Simulation summary

With GGA-PBEsol, we obtain for monoclinic Li3AlGa2O6 [No. 12] an electron effective mass of 0.45 electron masses.